Computed values

the gas-phase dissociative ionization e⁻ + GaMeBr → GaBr + CH3⁺ + 2 e⁻ was studied in r2SCAN-D4//ωB97X-D3(BJ) (remark: not checked against measurements), where its thermochemical threshold energy at 0 K equals 11.04 eV.